First-principles data

We ran r2SCAN+rVV10 shifted to the HSE06 gap on SrSc2Se4 (Cmcm, no. 63) and found that its refractive index at 589 nm (along a) is 3.11, its refractive index at 589 nm (along b) is 3.05 and its refractive index at 589 nm (along c) is 3.06.

We ran DFT-r2SCAN on CaAgP (P2_1/m, no. 11) and found that its electron density of states mass is 0.12 m_e, its effective density of conduction states at 300 K is 1.1e+18 per cm³, its distance to the next conduction band is 0.56 eV, its hole mass is 0.18 m_e, its hole density of states mass is 0.26 m_e and its effective density of valence states at 300 K is 3.3e+18 per cm³.

We ran DFT-r2SCAN on BiSc2TeO8 (Cmmm, no. 65) and found that its electrons per atom (filled shells, Te 5s) is 0.7, its band centre from the Fermi level (filled shells, Te 5s) is -10.75 eV, its electrons per atom (filled shells, Te 5p) is 1.2, its band centre from the Fermi level (filled shells, Te 5p) is -6.73 eV, its electrons per atom (filled shells, O 2p) is 5.0 and its band centre from the Fermi level (filled shells, O 2p) is -3.55 eV.

We ran DFT-r2SCAN on Pd8PtSb2 (C2/m, no. 12) and found that its plasma frequency is 3.80 eV, its rms Fermi velocity is 3.84 ×10⁵ m/s, its resistivity times mean free path is 14.4 ×10⁻¹⁶ Ω m², its lowest plasma frequency is 3.33 eV, its highest plasma frequency is 4.07 eV and its resistivity times mean free path along best axis is 13.3 ×10⁻¹⁶ Ω m².

When Ni2InAl (P6_3/mmc, no. 194) is calculated with DFT-r2SCAN, the states at the Fermi level per eV per atom of its element (Ni 3d) is 0.48, the states at the Fermi level per eV per atom of its element (In 5s) is 0.032, the states at the Fermi level per eV per atom of its element (In 5p) is 0.28 and the states at the Fermi level per eV per atom of its element (Al 3p) is 0.22.

When C12H20OS4 (P-1, no. 2) is calculated with r2SCAN+rVV10, the field gradient Vzz (O) is 15.9 ×10²¹ V/m², the field gradient's asymmetry (O) is 0.43, the quadrupole coupling size (O) is 9.86 MHz and the highest NQR line (O) is 2.86 MHz.

We ran DFT-r2SCAN on ScFeIr (Imma, no. 74) and found that its absorption of a small sphere in water (400 to 700 nm) is 13 μm²/μm³ and its absorption of a small sphere in water (700 to 1350 nm) is 4.6 μm²/μm³.

We ran DFT-r2SCAN on Ti4CoNiAs2 (Pm) and found that its elastic constant (C44) is 109 GPa, its elastic constant (C55) is 75.7 GPa, its elastic constant (C66) is 103 GPa, its elastic constant (C15) is -17.5 GPa, its elastic constant (C25) is 6.5 GPa and its elastic constant (C35) is -17.7 GPa.